Task: estimate the r2SCAN meta-GGA result for C migration by the interstitial mechanism in Hf in P63/mmc (at the highest saddle for diffusion in three dimensions, C next to 5 Hf).
Answer: nearest C–Hf separation 2.08 Å, shortest distance from C to any Hf site of the undistorted host lattice 1.68 Å and site-to-site distance d for the C jump 1.88 Å